Calculated properties

compound  case  method  remark  avg. effective CN of La  average bond length around lanthanum [Å]  mean Bader charge q_B of lanthanum [e]  shortest interatomic distance between La and H [Å]  mean change in the vectors of bonds distant from the dopant sites [Å]
a free-standing (001) film of 6 cation layers cut from monoclinic (P21/c) HfO2  2×1 cell, bare, doped with 1 La for Hf and 1 interstitial H per 53 Å² cell, dopants in the second cation layer  r2SCAN+rVV10  not checked against measurements; includes a lasting rearrangement of the host; includes a move of the H to the surface  5.0  2.337  2.15  2.81  0.04
vacuum-separated Hf0.5Zr0.5O2 (101) slab containing 6 cation planes and constructed from the tetragonal structure (space group P42/nmc)  indexed on a 3.6 × 3.6 × 5.2 Å cell, Hf and Zr in alternate planes, bare, doped with 1 La for Hf and 1 interstitial H per 45 Å² cell, dopants in the outermost cation layer  r2SCAN+rVV10  not checked against measurements  6.9  2.461  2.19  3.75  0.01